Computed values

Task: estimate the HSE result for a molybdenum dopant on an arsenic site (Mo(As)) in Ag2CuAsO4 in P1.
Answer: transition level above valence band (+1/0) 0.99 eV and transition level below conduction band (+1/0) 0.11 eV

Q: What does PBE0 give for a phosphorus dopant on a germanium site (P(Ge)) in hexagonal germanium dioxide (remark: the host may rearrange around P_Ge(-1))?
A: The transition level above valence band (+1/-1) is 5.74 eV.

Task: estimate the DD-RSH-CAM result for a selenium vacancy defect (Vac(Se)) in As2Se3 (arsenic triselenide) in Pnma (4c site (0.21, 0.25, 0.31)) (remark: further charges may be stable; The perfect crystal gains by a distortion that a defect or a carrier set off in another calculation, so it is probably unstable at 0 K, and these numbers are for the undistorted form; From another starting structure this defect rearranged the whole cell, so a lower form exists, its energies are upper limits, and its levels may be wrong).
Answer: transition level above valence band (+2/0) 0.94 eV and transition level below conduction band (+2/0) 0.27 eV

Task: estimate the r²SCAN with HSE06 band edges result for a nitrogen vacancy defect (Vac(N)) in YWN3 in C2/c (8f (0.13, 0.24, 0.15)) (remark: further charges may be stable).
Answer: transition level above valence band (+2/+1) 1.00 eV, transition level below conduction band (+2/+1) 2.37 eV, transition level above valence band (+1/0) 2.57 eV and transition level below conduction band (+1/0) 0.81 eV

Task: estimate the DD-RSH-CAM result for Mg on Sc's site in Y3ScO6 in Cmc21 (remark: further charges may be stable).
Answer: transition level above valence band (+1/-1) 1.73 eV and transition level below conduction band (+1/-1) 5.05 eV

Q: What does DD-RSH-CAM give for a copper interstitial (Cu(i)) in MgCuP in Pnma?
A: The transition level above valence band (+1/0) is 0.50 eV and the transition level below conduction band (+1/0) is 0.00 eV.

Q: What does r²SCAN give for C on N's site next to interstitial F in wurtzite GaN in P63mc (remark: C_N–F_i(+1) can rearrange into a lower defect; the host may rearrange around C_N–F_i(+1); C_N–F_i can rearrange into a lower defect)?
A: The transition level above valence band (+1/0) is 0.33 eV.

Task: estimate the r²SCAN+rVV10 with HSE06 band edges result for an arsenic dopant on a tellurium site (As(Te)) in TiGeTe6 in C2/m (Wyckoff site 4i, x = 0.35, y = 0, z = 0.98).
Answer: transition level above valence band (0/-1) 0.01 eV and transition level below conduction band (0/-1) 0.55 eV